Computed values

[LAK on r2SCAN geometries] 3C-SiC (F-43m) with Sb on 1.56% of the C sites (7.6×10²⁰ cm⁻³), periodic array of neutral dopants, at the undoped r2SCAN lattice, no spin-orbit coupling (remark: not checked against measurements; the valence band edge is ill-defined): calculated average position of the impurity-derived gap band with respect to the valence band top = 0.23 eV, calculated lower edge of the impurity band (IB) in the bandgap relative to EV = 0.04 eV, calculated energy above the VBM of the top of the impurity band in the bandgap = 0.37 eV, filling fraction of the dopant-induced band in the gap = 100 %, dopant (Sb) contribution to the in-gap defect band = 27 %, contribution of the atoms neighboring Sb to the in-gap impurity band = 11 %
[DFT (r2SCAN)] rutile stannic oxide [P42/mnm, #136], Pt_Sn, charge state 0 (remark: such values missed their lab check, which had only other elements): Sn 3d binding-energy shift from the defect-free crystal in the initial-state approximation (average of 2 atoms 3.2 Å from the defect center) = -0.04 eV, Sn 3d binding-energy shift from the defect-free crystal in the initial-state approximation (average of 3 atoms 3.7 Å from the defect center) = 0.00 eV
[RPBE//rev-vdW-DF2] the reaction BF3* → BF2* + F* on Ru(0001) (remark: not checked against measurements): energy change of the surface reaction, each species adsorbed on its own = 0.88 eV
[RPBE//rev-vdW-DF2] SiH2OCH(CH2N(CH3)2)(CH3)* → dmap* + SiH2* on Ni(111), dmap: 1-dimethylamino-2-propoxide: forward barrier Ea,fwd, referenced to the adsorbed reactant = 1.07 eV